{"formula": "Na2ZnPbSeS3", "sg": "Cm, #8", "xc": "DFT-r2SCAN", "remark": "doubtful", "mean electronic relative permittivity": 5.506, "long-wavelength refractive index (mean over directions)": 2.347}
{"formula": "HfMoN2", "sg": "Pnnm", "xc": "PET-MAD-S 1.6 (machine-learned potential)", "volume [Å³ per atom]": 11.0}
{"formula": "In6PAs4Sb", "sg": "P3m1, #156", "xc": "HISS", "mean electron effective mass [electron masses]": 0.05}
{"formula": "ZnN6", "sg": "P21/c, #14", "xc": "r2SCAN+D3(BJ)-ATM", "volume [Å³ per atom]": 13.5}
{"formula": "Zn2HfSnO6", "sg": "R3, #146", "xc": "DFT-r2SCAN", "mean electron effective mass [electron masses]": 0.32}
{"formula": "Cd4Zn2Se5Te", "sg": "P3m1, #156", "xc": "DFT-PBEsol", "remark": "without LO-TO splitting", "highest zone-center phonon frequency [cm⁻¹]": 216}
{"formula": "L12 PtNi3", "sg": "Pm-3m, #221", "case": "-1% biaxial strain parallel to (110)", "xc": "DFT-r2SCAN", "remark": "without LO-TO splitting", "highest zone-center phonon frequency [cm⁻¹]": 274}
{"formula": "antiperovskite Sr3SnO", "sg": "Pm-3m, #221", "xc": "PBEsol+D3", "volume [Å³ per atom]": 25.9}
{"formula": "Ca2Pd2CoNiP4", "sg": "C222, #21", "xc": "HISS", "density of states within about 0.2 eV of the Fermi level [states/eV per atom]": 0.243, "spin polarisation near the Fermi level [%]": -0.56, "largest spin moment on one atom [μB]": 1.881}
{"formula": "In3Al2P3Sb2", "sg": "R3m", "case": "+0.75% shear strain between [11-20] and [0001]", "xc": "HSE12+SOC", "calculated band gap [eV]": 0.22}
{"formula": "Ti2WAl9", "sg": "Fmmm, #69", "xc": "DFT-PBEsol", "resistivity at 300 K [μΩ cm]": 26.0}
{"formula": "SiGe", "sg": "P-6m2, #187", "case": "at p = 3 GPa", "xc": "M06-SX", "calculated smallest direct gap [eV]": 1.325}
{"formula": "ScSb3Se4Te2", "sg": "Cm, #8", "xc": "mTASK", "hole mass (harmonic mean over directions) [m_e]": 0.556}
{"formula": "Ge4AsP3", "sg": "I4mm, #107", "xc": "DFT-PBEsol", "density of states within about 0.2 eV of the Fermi level [states/eV per atom]": 0.223}
{"formula": "La4Ir4NiPd", "sg": "C2/m, #12", "xc": "SevenNet-0 (machine-learned potential)", "formation energy [eV per atom]": -0.62}
{"formula": "Co2PdAl3", "sg": "P-3m1", "xc": "DFT-PBEsol", "bulk modulus [GPa]": 179}